According to OFR2, Ru3PtAl4 (space group Pmmm, orthorhombic) has a mean density of states in a window of roughly ±0.2 eV centred on EF of 0.532 states/eV per atom.